According to GGA-PBEsol, MnCoPt2 (space group Pmmm) (-3.6% uniaxial strain along [100], other dimensions held) has a density of states within about 0.4 eV of the Fermi energy of 1.005 states/eV per atom, a highest spin magnetic moment among all atomic sites of 3.177 μ_B and a uniaxial stress (+ tensile, − compressive) of -18.20 GPa. According to SCAN, MoZr5N6 (space group P-6m2, no. 187) has a density of states within about 0.4 eV of the Fermi energy of 0.408 states/eV per atom. According to r2SCAN meta-GGA, Ag2Nb3S6Te (space group Amm2, no. 38) (+3% equibiaxial strain in (001)) has a density of states within about 0.4 eV of the Fermi energy of 0.377 states/eV per atom, a ΔE vs. the undeformed cell of 18.74 meV/atom and an average in-plane stress (tensile positive) of 4.809 GPa. At the rev-vdW-DF2 level, orthorhombic PdS2 (space group Pbca) (remark: doubtful) shows a density of states within about 0.4 eV of the Fermi energy of 0.164 states/eV per atom.